{"compound": "MnSc2Se4", "space_group": "Fd-3m", "system": "(110)-oriented surface, top layer half a layer of Se, then half a layer of Sc, half a layer of Se and MnScSe2", "method": "r2SCAN meta-GGA", "outward relaxation of surface Se atoms relative to the slab center [Å]": 0.11}
{"compound": "CoCu3Al4", "space_group": "P4/mmm", "system": "(001)-oriented surface, top layer half a layer of Cu, then Al, Cu, Al and Co", "method": "r2SCAN meta-GGA", "outward relaxation of surface Cu atoms relative to the slab center [Å]": -0.27}
{"compound": "KNOF2", "space_group": "Pnma", "system": "(210)-oriented surface, top layer F, then N", "method": "r2SCAN meta-GGA", "outward relaxation of surface F atoms relative to the slab center [Å]": -0.14}
{"compound": "Na2LiAlF6", "space_group": "P21/c", "system": "(10-1) surface, ending in F over F", "method": "r2SCAN meta-GGA", "outward relaxation of surface F atoms relative to the slab center [Å]": -0.16}
{"compound": "BaCaZn2Ge2", "space_group": "P-3m1", "system": "(10-11)-oriented surface, top layer half a layer of Ca, then Zn", "method": "r2SCAN meta-GGA", "outward relaxation of surface Ca atoms relative to the slab center [Å]": -0.40}
{"compound": "Sc2Se2S", "space_group": "C2/m", "system": "(10-1)-oriented surface, top layer Sc2Se2S, then Sc2Se2S", "method": "r2SCAN meta-GGA", "outward relaxation of surface S atoms relative to the slab center [Å]": -0.05, "outward relaxation of surface Sc atoms relative to the slab center [Å]": -0.15}
{"compound": "BaSrHf2O6", "space_group": "I-42m", "system": "(101)-oriented surface, top layer half a layer of BaO, then O", "method": "r2SCAN meta-GGA", "outward relaxation of surface Ba atoms relative to the slab center [Å]": 0.22, "outward relaxation of surface O atoms relative to the slab center [Å]": -0.27}
{"compound": "BaMnAsF", "space_group": "P4/nmm", "system": "(112)-oriented surface, top layer BaAs, then Mn2F2", "method": "r2SCAN meta-GGA", "outward relaxation of surface Ba atoms relative to the slab center [Å]": -0.15, "outward relaxation of surface As atoms relative to the slab center [Å]": -0.11}